First-principles data

* MgY$_{2}$Cd [P4mm]: AM05 density of states within about 0.2 eV of the Fermi level 1.069 states/eV per atom, mean Fermi velocity 3.478 10⁵ m/s
* CuCl$_{3}$ [C2/m]: optB88-vdW net magnetic moment 0.00 μB/atom